Computed values

With DD-PBE0 on HSE06 geometries, we obtain for manganese at the gallium position in hexagonal GaN (charge 0, spin 2, about C3v symmetry, nucleus: Ga with 4 N at 1.94 to 1.95 Å, 4.5 Å from the atom with the most spin, mean of 3 alike) (remark: the isotropic part lacks core polarization) an A_iso(⁶⁹Ga) of 0.24 MHz and an axial hyperfine coupling constant b of ⁶⁹Ga (with A∥ = a + 2b) of 0.20 MHz.